Simulation summary

Within PET-OMat-S (machine-learned potential), NbV$_{3}$Si$_{3}$Ge (space group Pm, monoclinic) is found to have a min. optical phonon freq. at Γ (imag. as negative) of 97.96 cm⁻¹.
Si$_{3}$C$_{2}$Ge (space group Cmc2$_{1}$, orthorhombic) was studied in PBE+rVV10L, where its density of electronic states g(E) within roughly 0.4 eV on either side of the Fermi level equals 0.208 states/eV per atom.
VGe$_{3}$ (space group Pm$\bar{3}$n, cubic) (-1.5% uniaxial strain along [111]) was studied in GGA-PBEsol (remark: doubtful), where its spin polarization around the Fermi energy equals -39.39 %.
LaGaSc$_{2}$O$_{6}$ (space group R3, rhombohedral) (-1.2% biaxial strain in the (10-10) plane) was studied in GGA-PBE, where its E$_{strained}$ − E$_{unstrained}$ equals 2.615 meV atom⁻¹ and its avg. in-plane stress (+ = tension) equals -2.899 GPa.
Cs2Se3 (space group Cmc21) (on the lattice of Cs2Te3) was studied in GGA-PBEsol, where its bulk modulus B$_{0}$ equals 3 GPa.
SiGe (space group F$\bar{4}$3m, cubic) (on the lattice of SiSn) was studied in r²SCAN, where its bulk modulus B$_{0}$ equals 20 GPa.
CuPtS2 (space group P-3m1) was studied in MACE-MPA-0 (machine-learned potential) (remark: without LO-TO splitting), where its ω$_{max}$(Γ) equals 238 cm⁻¹.
Within PET-OMAD-S (machine-learned potential), SiC (space group C2/c, monoclinic) is found to have a formation energy per atom of 0.42 eV per atom. Experimentally, SiC (phase not stated) has a formation enthalpy of -65.3 kJ/mol, or -0.338 eV/atom (298 K).
MgTe (space group F-43m) was studied in r²SCAN (remark: without LO-TO splitting), where its ω$_{max}$(Γ) equals 238 cm⁻¹. Experimentally, MgTe (phase not stated) has a zone-centre TO phonon of 235 cm⁻¹ (300 K, Raman spectroscopy).
Within GGA-PBEsol, Ni$_{4}$TiSiO$_{8}$ (space group F$\bar{4}$3m, cubic) is found to have a m$_{h}$* (harmonic average over directions) of 1.613 mₑ, a VRH shear modulus G of 68.47 GPa, a polycrystalline Young's modulus (Hill) of 185.1 GPa, a C11 of 308.1 GPa, a C12 of 158.7 GPa and a C44 of 64.60 GPa.
hcp Cd was studied in PW91, where its density of electronic states g(E) within roughly 0.2 eV on either side of the Fermi level equals 0.219 states/eV per atom.
Within GGA-PBEsol, smithsonite (ZnCO$_{3}$) (space group R$\bar{3}$c, rhombohedral) (-3.6% uniaxial strain along [0001], other dimensions held) is found to have an ε$_{s}$ of 9.6. In the lab, unstrained ZnCO3 (smithsonite, R-3c) shows a static permittivity of 9.5.
ZnSiN$_{2}$ (space group R3m, rhombohedral) (-1.6% biaxial strain in the (0001) plane) was studied in PET-MAD-S 1.6 (machine-learned potential), where its E$_{strained}$ − E$_{unstrained}$ equals 7.081 meV atom⁻¹ and its avg. in-plane stress (+ = tension) equals -7.004 GPa.
Within DFT-LDA, Hf2ZrTiS8 (space group P-42m) (at 7.5 GPa) is found to have an electron band mass of 0.16 mₑ.
Mg$_{2}$HgZnSe$_{4}$ (space group P4mm, tetragonal) was studied in vdW-DF-cx (remark: doubtful: it relaxed to a cell whose proportions differ from the given one's by over 8%), where its formation energy per atom equals -0.85 eV per atom.
InGaPSb (space group R3m, rhombohedral) was studied in GGA-PBE, where its cell volume per atom equals 28.1 Å3/atom.